Calculated properties

K/Nb co-doped perovskite BaTiO3 (4 K_Ba + 4 Nb_Ti per 8 f.u.) (Cc (No. 9), one stress-free SQS cell, pseudocubic setting with a ≤ b ≤ c) was studied in PBEsol (remark: not checked against measurements; includes local shifts around the defects), where its mean polar displacement Δ_Ti along a equals 0.020 angstrom, its mean polar off-centring of titanium along the b axis equals 0.098 angstrom and its polar displacement parallel to c averaged over titanium sites equals 0.098 angstrom. Within r2SCAN molecular dynamics, one impact of a neutral 35 eV Ar atom on amorphous SiO2 with 4.1 Si-CH3 per nm² (incident along the normal, aimed at a point 0.1 Å from the middle of the widest gap between the top atoms, on a line that passes 1.83 Å from O 1.7 Å below the top and 1.53 Å from O 2.5 Å below the top, slab at 0 K) (remark: the total energy wasn't well conserved; one trajectory, not a mean; a learned potential made the glass) is found to have a maximum O recoil energy in the slab of 10.00 eV, a maximum Si recoil energy in the slab of 2.07 eV, a maximum C recoil energy in the slab of 0.44 eV and a maximum H recoil energy in the slab of 0.34 eV. Within rev-vdW-DF2//r2SCAN+rVV10, MeOH adsorbed on fluorinated monoclinic ZrO2(001), with 7.5 bridging F per nm² (intact molecule, surface coverage 0.93 nm^-2) (remark: not checked against measurements) is found to have an Ead (negative values indicate attraction to the surface) of -1.26 eV. the reaction Al(N(CH3)2)(acac)* → Al(N(CH3)2)* + acac* on Al/Cu-terminated θ-CuAl2(101) (acac: acetylacetonate) was studied in rev-vdW-DF2 (remark: this method puts whole depositions too far uphill), where its ΔE_rxn (species adsorbed separately) equals 0.69 eV. Substitutional vanadium on the silicon site in β-silicon carbide (3C, charge 0, S=1/2, nearly D2d-symmetric) was studied in PBEsol on HSE06 geometries (remark: not a gapped ground state in this method), where its N↑ − N↓ summed over all C atoms equals 0.05 electrons, its N↑ − N↓ summed over all Si atoms equals 0.28 electrons and its N↑ − N↓ summed over all V atoms equals 0.67 electrons. An N atom (bonded to 1 Al at 1.90 Å and 3 Ga at 1.94 to 1.98 Å; 3.2 Å from the defect's centre; 1.0 Å into the Al0.25Ga0.75N from the interface at the Ga face (0001) of GaN) at an N vacancy (charge +1; 1.0 Å into the Al0.25Ga0.75N from the interface at the Ga face (0001) of GaN) in a stack of coherent epitaxial film of Al0.25Ga0.75N on the (0001) surface of GaN was studied in PBEsol ΔSCF on HSE06 geometries (remark: atoms' shifts narrowly missed their lab check; one small model of the interface; the alloy is an ordered stand-in), where its N 1s core-level shift (CLS) referenced to the same atom in the defect-free cell equals 0.36 eV, its contribution of initial-state effects to the nitrogen 1s XPS shift compared with the same atom without the defect equals 0.45 eV and its final-state contribution to the N 1s core-level shift relative to the same atom without the defect equals -0.09 eV. Within PBEsol ΔSCF on r2SCAN+rVV10 geometries, a C atom (bonded to 3 H and N; one of 8 alike) of intact adsorbed Hf(NMe2)4 on aminated monoclinic HfO2(001), with 3.8 bridging NH2 and 3.8 bridging OH per nm² (coverage 0.95 per nm²) (remark: not checked against measurements; the surface is metastable, as it has a lower form; at best metastable, as a reacted form is lower) is found to have a core-level C 1s binding-energy shift relative to C bonded to 3 H and N in gaseous Hf(NMe2)4, a mean over 8 such atoms of -1.47 eV. Hdmap adsorbed on Al/Cu-terminated η2-CuAl(001) (axes b < c < a) (Hdmap: 1-dimethylamino-2-propanol) was studied in detailed balance with unit sticking on rev-vdW-DF2 (remark: this method missed its lab check on binding energies), where its log10 of the desorption rate constant in s⁻¹ at 200 °C equals 3.4, its log10 of the desorption rate constant in s⁻¹ at 300 °C equals 6.0 and its log10 of the desorption rate constant in s⁻¹ at 400 °C equals 7.8. The reaction O-H* + TiF4 → O-TiF3* + HF (first ligand exchange) on hydroxylated anatase TiO2(001), OH_t density = 4.7 nm⁻² (t = terminal) (surface supercell of 1.28 nm²) was studied in r2SCAN+rVV10 (remark: the saddle covers only part of the step), where its q_Bader of the reacting Ti atom at the TS equals 2.45 e and its q_Bader of the reacting F atom at the TS equals -0.71 e. Within rev-vdW-DF2, WS2 in P63/mmc (2H polytype, in tension along [10-10], other stresses relaxed) (remark: the same calculation in r2SCAN+rVV10 missed its lab check) is found to have a theoretical tensile strength, taken at the first true-stress peak of 28.0 GPa. gaseous MoCl4(OH) (name: tetrachloro(hydroxo)molybdenum) was studied in CCSD(T)//ωB97X-D3(BJ) (remark: not checked against measurements), where its AIE equals 8.93 eV, its vertical electron affinity (VEA) equals 3.66 eV, its EA_ad equals 4.03 eV and its VDE of the anion equals 4.22 eV. Within r²SCAN, gallium oxide in R-3c (corundum structure, (0001)[-1100] shear, all other stress components relaxed) (remark: this method missed its lab check; in r2SCAN an instability sets in before the peak) is found to have a theoretical strength in shear τth (first local maximum of the Cauchy stress) of 13.3 GPa and a ratio of ideal shear strength to shear modulus of 0.155. Within HSE06, a near-interface arsenic vacancy in the HfO2/In-terminated InAs(001) stack (at 8.1 Å into InAs off interface 1, the cation-terminated InAs (001) upper face bordering HfO2, with bonds to 4 In) (remark: one site in one model; this method missed its lab check) is found to have an isotropic In-115 hyperfine coupling constant of the atom with the largest spin density, charge state -2 of 2174.9 MHz. Within HSE06 ΔSCF, a Ga atom (bonded to 3 O at 1.76 to 2.05 Å and 1 N at 1.96 Å; 1.8 Å from the defect's centre; 1.4 Å into the amorphous SiO2 from the interface at the N face (000-1) of GaN) at an O vacancy (charge +2; 1.7 Å into the amorphous SiO2 from the interface at the N face (000-1) of GaN) in a stack of GaN/SiO2 heterostructure formed on the polar surfaces of GaN (remark: atoms' shifts narrowly missed their lab check; one small model of the interface; atoms move off their sites) is found to have a Ga 2p core-level shift (CLS) referenced to the same atom in the defect-free cell of 2.69 eV. Within DD-PBE0 on HSE06 geometries, the F_O–Cl_O pair in sapphire (alumina) (charge +1, spin 1/2, about C1 symmetry, nucleus: Al with 5 O at 1.80 to 2.20 Å, with the most spin) (remark: this charge is never the stable one) is found to have a quadrupole coupling constant CQ(²⁷Al) of -5.88 MHz and an integrated spin magnetization in the atom's Voronoi volume of 0.242 electrons. Within HSE06 on r2SCAN geometries, an O atom (bonded to 1 In and 3 Zn; 3.97 Å from the defect) at interstitial H (charge -1; as a hydroxyl; nearest metals Zn at 2.4 Å, Zn at 2.4 Å, In at 2.6 Å, Zn at 2.7 Å and In at 2.9 Å) in amorphous oxide of In and Zn in the atomic ratio 1:5 (remark: such values missed their lab check; a learned potential made the glass; it may ionize in a larger cell; metals trap two of the electrons, and in HSE06 such forms are almost never as stable as charge +1) is found to have a nuclear quadrupole coupling constant C_Q of ¹⁷O of 2.42 MHz. the product complex of the gas-phase protolysis NiCp(NO) + CH3OH → Ni(CH3O)(NO) + CpH (spin multiplicity 1) was studied in ωB97M-V//ωB97X-D3(BJ) (remark: not checked against measurements; spin-contaminated), where its enthalpy at 298 K with respect to the infinitely separated reactants equals 81.0 kJ mol⁻¹. Within rev-vdW-DF2 on r2SCAN+rVV10 geometries, one He atom in a-GeO2 (at one cell's bottleneck, in a ring of 7 Ge and 7 O atoms, centred 1.95 Å from the nearest atom of the undisturbed glass, closest contact He to O 2.32 Å) (remark: not checked against measurements; a learned potential made the glass) is found to have an Ea for permeation (highest transition state on the easiest route through the glass vs. the free gas) of 0.49 eV and a migration energy Em (deepest site to the peak of the lowest-barrier path across the glass) of 0.53 eV. Within ωB97M-V//ωB97X-D3(BJ), the gas-phase dissociative ionization e⁻ + LaCl3(PMe3) → LaCl2(PMe3) + Cl⁺ + 2 e⁻ (remark: not checked against measurements) is found to have a thermodynamic threshold energy at 0 K of 18.69 eV. A Zn atom (bonded to 4 O at 1.84 to 2.24 Å) in amorphous oxide of Ga and Zn in the atomic ratio 1:2 (sample 7, generated by quenching, no defect introduced) was studied in LAK on r2SCAN geometries (remark: such values missed their lab check; a learned potential made the glass), where its ⁶⁷Zn quadrupole coupling C_Q (eQV_zz/h) equals 43.3 MHz. vacancy-compensated Ti-doped zinc-blende ZnO (Ti on 4.17% and vacancies on 4.17% of cation sites) (fully relaxed Zn44Ti2O48 supercell, one special quasi-random structure) was studied in r²SCAN (remark: not checked against measurements), where its a-axis length equals 4.559 angstrom. Within RPBE//r2SCAN+rVV10, Rh(111) + 8.0 Br/nm² (adsorbed on the bare surface) (cell area 0.75 nm²) (remark: r2SCAN+rVV10 missed its lab check on level shifts; r2SCAN+rVV10's magnetism here may be an artefact) is found to have a vacuum level relative to the Fermi level of 4.99 eV and a ΔΦ relative to the unmodified surface of 0.00 eV. Within r2SCAN ΔSCF, the Si_In–Be_In pair in cubic indium phosphide in F-43m (charge 0, atom: Be with 4 P at 2.22 to 2.37 Å, part of the defect) (remark: such values missed their lab check, which had only other elements; one k-point can split like atoms by about 0.3 eV; functionals differ on Be's initial-state shifts) is found to have an initial-state Be 1s binding-energy shift with respect to the Be_In defect with charge -1 of 0.39 eV and a core-hole screening contribution to the Be 1s binding-energy shift with respect to substitutional Be_In with charge -1 of 0.03 eV. Within r2SCAN+rVV10, a shorted capacitor of polar (Pca21) Hf0.5Zr0.5O2 (111) between Ru(0001) electrodes (6 cation planes thick, ordered alloy, hcp Ru strained to fit the film, abrupt single-domain model, polarization counted from cubic fluorite, with Ta in place of the metal of the electrode's first plane at its top interface, polarized away from the top interface, planes counted from the interface that the polarization points away from) (remark: not checked against measurements; an electrode reconstructed) is found to have an average Bader charge of the cations in cation plane 1 of 2.52 e, an average Bader charge of the cations in cation plane 2 of 2.67 e, an average Bader charge of the cations in cation plane 3 of 2.67 e, an average Bader charge of the cations in cation plane 4 of 2.67 e, an average Bader charge of the cations in cation plane 5 of 2.67 e and an average Bader charge of the cations in cation plane 6 of 2.51 e.